Simulation summary

PBEsol on r²SCAN+rVV10 geometries run on rutile-structured TiO₂, (101) film strained 50% of the way to the lattice of MoO2, space group P1, the ideal rutile cell's axes (remark: this method missed its lab check; its symmetry isn't settled) finished: optical permittivity along a = 6.88, optical permittivity along b = 7.05, optical permittivity along c = 8.71